r²SCAN+rVV10 gives the reaction Hf(NMe2)4 → C8H23HfN4* + H* (by C-H scission; Hf(NMe2)4 = tetrakis(dimethylamido)hafnium) at a full inhibitor layer of 1,3-diisopropylimidazol-2-ylidene (bound by IiPr → C9H15N2* + ½ H2; 1.9 per nm²), less one molecule per cell, on clean (0001) surface of ruthenium (1.57 nm² cell) a Bader charge of the reacting Ru atom at the transition state of 0.06 e, a Bader charge of the reacting C atom at the transition state of 0.23 e and a Bader charge of the reacting H atom at the transition state of -0.04 e.